A-type lanthanum(III) oxide, cobalt-on-lanthanum substitution, charge +3, spin 5/2, about Cs symmetry, nucleus: La with 7 O at 2.34 to 2.72 Å, 3.99 Å from the atom with the most spin, mean of 2 alike by HSE06 (remark: hardly checked against measurements for such a metal; a lower, rearranged state exists; the isotropic part lacks core polarization) -> smallest-magnitude principal value of the ¹³⁹La hyperfine tensor 2.33 MHz, lanthanum-139 principal hyperfine constant A2 (second largest in magnitude) 2.57 MHz, principal ¹³⁹La hyperfine coupling of largest magnitude 5.53 MHz